Simulation summary

1. CuGe2RuSr (I-4m2): r²SCAN bare conduction-electron plasma energy E_p 4.02 eV, smallest eigenvalue of the unscreened plasma frequency tensor 3.25 eV, energy of the lowest-lying plasmon 15.05 eV, −ε_1/ε_2 at 633 nm 0.01, opaque-surface solar absorptance α_sol 47 %, visible light transmission (VLT) through a 10 nm film 35 %
2. La2Ag5Al3 (P-4m2): r²SCAN bare conduction-electron plasma energy E_p 3.65 eV, smallest eigenvalue of the unscreened plasma frequency tensor 2.92 eV, energy of the lowest-lying plasmon 10.69 eV, −ε_1/ε_2 at 633 nm 0.69, opaque-surface solar absorptance α_sol 37 %, visible light transmission (VLT) through a 10 nm film 33 %
3. Ba2Bi2KO7 (I4mm): r²SCAN bare conduction-electron plasma energy E_p 2.58 eV, smallest eigenvalue of the unscreened plasma frequency tensor 0.24 eV, energy of the lowest-lying plasmon 1.47 eV, interband absorption onset energy 2.59 eV, width of the transparency window above the plasmon 1.13 eV, opaque-surface solar absorptance α_sol 65 %
4. CsPdS (C2/m): r2SCAN+rVV10 bare conduction-electron plasma energy E_p 2.98 eV, smallest eigenvalue of the unscreened plasma frequency tensor 0.17 eV, energy of the lowest-lying plasmon 2.24 eV, width of the transparency window above the plasmon 0.66 eV, opaque-surface solar absorptance α_sol 69 %, visible light transmission (VLT) through a 10 nm film 84 %
5. NbNiSn (F-43m): r²SCAN bare conduction-electron plasma energy E_p 3.44 eV, energy of the lowest-lying plasmon 16.19 eV, opaque-surface solar absorptance α_sol 52 %, visible light transmission (VLT) through a 10 nm film 10 %, average interband ε₂ between 800 and 2500 nm 8.1
6. Ge2HfPd7 (I4/mmm): r²SCAN bare conduction-electron plasma energy E_p 4.17 eV, smallest eigenvalue of the unscreened plasma frequency tensor 3.47 eV, opaque-surface solar absorptance α_sol 45 %, visible light transmission (VLT) through a 10 nm film 13 %, width of the energy range where the principal components of Re ε differ in sign 0.00 eV, average interband ε₂ between 800 and 2500 nm 19
7. YbPd3B (Pm-3m): r²SCAN bare conduction-electron plasma energy E_p 3.39 eV, smallest eigenvalue of the unscreened plasma frequency tensor 3.25 eV, opaque-surface solar absorptance α_sol 44 %, visible light transmission (VLT) through a 10 nm film 24 %, average interband ε₂ between 800 and 2500 nm 27
8. Ca3InP (C2/m): r2SCAN+rVV10 bare conduction-electron plasma energy E_p 2.31 eV, smallest eigenvalue of the unscreened plasma frequency tensor 0.54 eV, energy of the lowest-lying plasmon 11.35 eV, opaque-surface solar absorptance α_sol 57 %, visible light transmission (VLT) through a 10 nm film 34 %, width of the energy range where the principal components of Re ε differ in sign 0.59 eV
9. PSbTiZr (P63mc): r²SCAN bare conduction-electron plasma energy E_p 2.30 eV, smallest eigenvalue of the unscreened plasma frequency tensor 2.15 eV, energy of the lowest-lying plasmon 18.41 eV, opaque-surface solar absorptance α_sol 48 %, visible light transmission (VLT) through a 10 nm film 27 %, width of the energy range where the principal components of Re ε differ in sign 0.00 eV
10. La3Ni2Si7 (Cmmm): r²SCAN bare conduction-electron plasma energy E_p 3.51 eV, smallest eigenvalue of the unscreened plasma frequency tensor 2.17 eV, energy of the lowest-lying plasmon 15.34 eV, −ε_1/ε_2 at 633 nm 0.10, opaque-surface solar absorptance α_sol 40 %, visible light transmission (VLT) through a 10 nm film 21 %
11. Br3La4S2 (P-3m1): r2SCAN+rVV10 bare conduction-electron plasma energy E_p 3.13 eV, smallest eigenvalue of the unscreened plasma frequency tensor 0.16 eV, energy of the lowest-lying plasmon 11.23 eV, −ε_1/ε_2 at 633 nm 1.4, opaque-surface solar absorptance α_sol 47 %, visible light transmission (VLT) through a 10 nm film 74 %
12. Nb2RhGa (Pmmm): r²SCAN bare conduction-electron plasma energy E_p 5.75 eV, smallest eigenvalue of the unscreened plasma frequency tensor 5.18 eV, energy of the lowest-lying plasmon 18.01 eV, opaque-surface solar absorptance α_sol 38 %, visible light transmission (VLT) through a 10 nm film 18 %, width of the energy range where the principal components of Re ε differ in sign 0.00 eV